Computed values

SrRhZn2 (space group R-3m) by r2SCAN meta-GGA -> first-neighbor distance r(Rh–Zn) 2.53 Å, first-neighbor distance r(Sr–Zn) 3.19 Å
LuCrO4Cl (space group C2/m) by HSE06 hybrid DFT -> calculated E<sub>gap</sub> 2.39 eV
barium cerium beryllium arsenide (Ba<sub>2</sub>CeBe<sub>2</sub>As<sub>4</sub>) (space group C2/m) by r²SCAN+rVV10 shifted to the HSE06 gap -> static refractive index n(0) 3.40, ε<sub>∞</sub> 11.6, refractive index at a wavelength of 589 nm 3.47, long-wavelength refractive-index anisotropy 0.287, birefringence Δn at 589 nm 0.562, direct-transition absorption onset at α = 1 × 10⁴ cm⁻¹ 1.35 eV
K<sub>5</sub>LiBi<sub>2</sub> intermetallic (space group P6<sub>3</sub>/mmc) by r²SCAN+rVV10 -> mean atomic volume 41.9 Å3/atom